{"formula": "cubic HfZr3C4", "sg": "Pm-3m, no. 221", "xc": "the Boltzmann equation for a metal (on r²SCAN's electron-phonon coupling, with PBEsol's spin-orbit correction)", "r2SCAN electron mean free path at 300 K, including any spin-orbit correction [nm]": 24.0, "phonon-limited electrical resistivity at 300 K [μΩ-cm]": 16.53, "r2SCAN resistivity of a square wire of width 8 nm at 300 K, including any spin-orbit correction [μΩ-cm]": 45.0, "electron Drude lifetime τD at T = 300 K from r2SCAN, with spin–orbit correction if any [fs]": 31.7, "ρ_max/ρ_min over directions (r2SCAN, SOC-corrected where applicable)": 1.00, "phonon-limited resistivity at 300 K along the most conductive direction (r2SCAN, with any spin-orbit correction) [μΩ-cm]": 16.53}
{"formula": "hexagonal Nb5Si3B", "sg": "P63/mcm, no. 193", "xc": "phonons alone in r²SCAN, at 300 K", "r2SCAN electron mean free path at 300 K, including any spin-orbit correction [nm]": 4.4, "r2SCAN electron-phonon resistivity at 300 K, SOC-corrected where applicable [μΩ-cm]": 39.88}
{"formula": "Ni2SbTe", "sg": "P-6m2", "xc": "the Boltzmann equation for a metal (on r²SCAN's electron-phonon coupling, with PBEsol's spin-orbit correction)", "r2SCAN electron mean free path at 300 K, including any spin-orbit correction [nm]": 7.4, "phonon-limited electrical resistivity at 300 K [μΩ-cm]": 15.83, "r2SCAN resistivity of a square wire of width 8 nm at 300 K, including any spin-orbit correction [μΩ-cm]": 28.2, "electron Drude lifetime τD at T = 300 K from r2SCAN, with spin–orbit correction if any [fs]": 11.0, "ρ_max/ρ_min over directions (r2SCAN, SOC-corrected where applicable)": 1.17, "phonon-limited resistivity at 300 K along the most conductive direction (r2SCAN, with any spin-orbit correction) [μΩ-cm]": 15.04}
{"formula": "orthorhombic Nb5Ir", "sg": "Cmmm, no. 65", "xc": "the Boltzmann equation for a metal (on r²SCAN's electron-phonon coupling, with PBEsol's spin-orbit correction)", "r2SCAN electron mean free path at 300 K, including any spin-orbit correction [nm]": 11.0, "r2SCAN electron-phonon resistivity at 300 K, SOC-corrected where applicable [μΩ-cm]": 10.81, "r2SCAN resistivity of a square wire of width 8 nm at 300 K, including any spin-orbit correction [μΩ-cm]": 16.3, "electron Drude lifetime τD at T = 300 K from r2SCAN, with spin–orbit correction if any [fs]": 15.1, "ratio of the resistivity along the least conductive direction to that along the most conductive": 2.05, "ρph(300 K) along the most conductive axis [μΩ-cm]": 8.30}